{"formula": "ZnGa", "sg": "Cmcm", "case": "interstitial B", "xc": "r2SCAN", "B binding energy (one added atom) [eV]": -1.83, "ΔV_rel(B_i) [Å³]": 15.2, "change in the cell's net magnetic moment due to a single boron interstitial [Bohr magnetons]": 0.00}
{"formula": "V₄C", "sg": "No. 141", "case": "B interstitial (Bᵢ)", "xc": "r2SCAN", "B binding energy (one added atom) [eV]": -0.19, "ΔV_rel(B_i) [Å³]": 5.4, "change in the cell's net magnetic moment due to a single boron interstitial [Bohr magnetons]": 0.00}
{"formula": "PtY₂Ge", "sg": "No. 11", "case": "B interstitial (Bᵢ)", "xc": "r2SCAN", "B binding energy (one added atom) [eV]": -1.11, "ΔV_rel(B_i) [Å³]": 3.8, "change in the cell's net magnetic moment due to a single boron interstitial [Bohr magnetons]": 0.00}
{"formula": "Zr₆ON", "sg": "No. 155", "case": "B interstitial (Bᵢ)", "xc": "r2SCAN", "B binding energy (one added atom) [eV]": 0.63, "ΔV_rel(B_i) [Å³]": 6.4, "change in the cell's net magnetic moment due to a single boron interstitial [Bohr magnetons]": 0.00}